MgCo4O8 in C2/m | r2SCAN+U | bulk over shear modulus 1.62 | longitudinal sound speed 6.52 km/s | transverse sound speed 3.80 km/s | mean sound speed 4.21 km/s | Debye temperature 580 K | minimum lattice thermal conductivity 1.7 W/(m K)